Calculated properties

formula; space group; system; theory; result
tetragonal Ba2Sc2O5; P4/mbm, tetragonal; -; r²SCAN; "shear modulus of elasticity 53 GPa; E 137 GPa"
orthorhombic ZnAl2P2S; Pca21, orthorhombic; -; r²SCAN; net spin moment 0.00 Bohr magnetons per atom
orthorhombic CuInZrS3; Cmcm, orthorhombic; -; r2SCANh; "calculated direct band gap 1.24 eV; calculated band gap with SOC 1.24 eV; crystallographic density D_x 4.78 g/cm³"
tetragonal Ti7Sn8SbF48; P4/mmm, tetragonal; -; r²SCAN; "crystallographic density D_x 3.06 g/cm³; energy relative to competing phases 68 meV/atom; cohesion energy 4.68 eV/atom"
hexagonal NaY3CuAu3Si4; P63/mmc, hexagonal; -; GGA-PBEsol; calculated energy band gap 0.00 eV
monoclinic TiNbN2; C2/m, monoclinic; -; r²SCAN; "shear modulus of elasticity 171 GPa; E 433 GPa"
monoclinic SrCa3Mn8O16; P21/m, monoclinic; -; r2SCAN+U; "crystallographic density D_x 4.78 g/cm³; energy relative to competing phases 6 meV/atom"
hexagonal MoB2; P63/mmc, hexagonal; slab: large; r²SCAN; "adsorption energy of H2O calculated with the r²SCAN functional -0.78 eV; E_ads(H2O) − E_ads(NH3) (r2SCAN) 0.49 eV"
orthorhombic Cs2CuVTe4; Fddd, orthorhombic; -; r²SCAN; ε_elec from r2SCAN 7.02
orthorhombic Ba4Nb12O19; Cmmm, orthorhombic; -; r²SCAN; "shear modulus of elasticity 111 GPa; E 280 GPa"
orthorhombic ScRhGe; Pnma, orthorhombic; elements: metals; r²SCAN; formation energy of the most stable exchange antisite pair 2.89 eV
hexagonal Ti4Au2SiC2 (0001) surface; P63/mmc, hexagonal; -; GGA-PBEsol; vacuum work function 4.05 eV
K5Na24; P-3m1; -; r²SCAN; volume 44.1 Å^3/atom
tetragonal Li2Mg3SnP4; I-42m, tetragonal; -; r²SCAN; "crystallographic density D_x 2.60 g/cm³; energy relative to competing phases 24 meV/atom; cohesion energy 3.19 eV/atom"
orthorhombic Cs2Na2HfO4; Ibam, orthorhombic; -; r2SCAN+rVV10; calculated direct band gap 3.92 eV
TiTcSb; F-43m; -; r²SCAN; volume 19.8 Å^3/atom
ZrRhGe; Pnma; -; r²SCAN; "shear modulus of elasticity 87 GPa; E 224 GPa"
monoclinic Zr2ZnN; C2/m, monoclinic; -; LDA; incompressibility 131 GPa
AgFeS2; Pna21; (100) surface, slab: large; the study of adsorption in HSE06 (starting from r2SCAN's structures); energy of adsorption of NH3 from the Heyd–Scuseria–Ernzerhof (HSE06) functional -1.33 eV
orthorhombic TlCaReO5; Cmcm, orthorhombic; -; r²SCAN; incompressibility 26 GPa
triclinic Li2SrMo6Se6S2; P1, triclinic; -; r2SCAN+rVV10; incompressibility 69 GPa
monoclinic Lu2O2(CO3); C2/c, monoclinic; -; r²SCAN; incompressibility 154 GPa
rhombohedral Ti3Mo2; R-3m, rhombohedral; -; r²SCAN; net spin moment 0.00 Bohr magnetons per atom
monoclinic W3SeS5; Cc, monoclinic; -; HSE06 with spin-orbit coupling; "ΔE_g (smallest vertical gap minus band gap, HSE06 with SOC) 0.16 eV; HSE06 energy gap without minus with spin-orbit interaction 0.07 eV"
TiNbO3(PO4); P21; -; r²SCAN; volume 11.4 Å^3/atom
tetragonal BeGeSb2; I-42d, tetragonal; -; HSE; "calculated direct band gap 0.93 eV; calculated band gap with SOC 0.31 eV"
Fe2Mo3O12; P-1; -; r2SCAN+U+rVV10; "shear modulus of elasticity 26 GPa; E 64 GPa"
monoclinic Y6Hf12Ga4N9 (20-1) surface; C2/m, monoclinic; -; r²SCAN; vacuum work function 3.04 eV
orthorhombic CsLi2TlSiO4; Ima2, orthorhombic; -; r2SCAN+rVV10; "shear modulus of elasticity 28 GPa; E 73 GPa"
Cu2HgGeSe2S2; C2; (100) surface; r²SCAN; IP 5.01 eV
rhombohedral Sc2SbTe; R-3m, rhombohedral; -; r²SCAN; enthalpy of formation -1.24 eV/atom
triclinic Hg(UO2)2(SeO4)3; P-1, triclinic; -; G0W0 from r2SCAN; quasi-particle gap from single-shot GW 5.21 eV